Simulation summary

1. Hf3TaAl2C2 [P3m1, no. 156], hafnium-site yttrium (site 2 of 3), 1 in 12: MS-PBEl electronic density of states near the Fermi level (within about 0.4 eV) 0.345 states/eV per atom